First-principles data

| crystal | symmetry | theory | remark | mixing energy relative to Fe3PtPdNi and Fe3CoPdNi in the Amm2 structure [meV atom⁻¹] |
|---|---|---|---|---|
| Fe6CoPtPd2Ni2 | Cm | BLYP | doubtful: it includes the strain energy of another functional's geometry | 4.881 |